Simulation summary

SrLa3MgIn3 (R3m)
functional: mBEEF
remark: doubtful: it includes the strain energy of another functional's geometry
energy of mixing ΔE_mix (reference states: La4MgIn3 and Sr4MgIn3, both in space group R-3m): -2.957 meV per atom